{"formula": "α-cristobalite SiO2(101) with 4.9 single silanols per nm²", "case": "band of the antisymmetric C-H stretch of CH3 bonded to Al (4 modes per cell) at the reacting site after the step Hf-O-H* + AlMe3 → Hf-O-AlMe2* + CH4 (earlier: HfCl4 binds at O-H and loses Cl as HCl, then H2O replaces the grafted group's Cl with OH, releasing HCl (three times)), 1.6 nm² cell", "xc": "DFT (PBEsol)", "remark": "not checked against measurements; the product may have lower forms", "integrated IR absorption intensity per cell, polarised along the surface normal [km/mol]": 11}
{"formula": "monoclinic HfO2", "sg": "P2_1/c", "case": "W–Si defect pair (W_Hf–Si_Hf), charge +1, spin 1/2, about C1 symmetry, nucleus: O with 1 W at 2.00 Å and 2 Hf at 2.07 to 2.15 Å, 2.0 Å from the atom with the most spin", "xc": "DD-PBE0 on HSE06 geometries", "isotropic ¹⁷O hyperfine constant A_iso [MHz]": 1.40, "anisotropic ¹⁷O hyperfine coupling constant b (A∥ = a + 2b) [MHz]": -5.56, "¹⁷O quadrupole coupling constant [MHz]": -3.07, "local spin population from Voronoi analysis [electrons]": 0.042}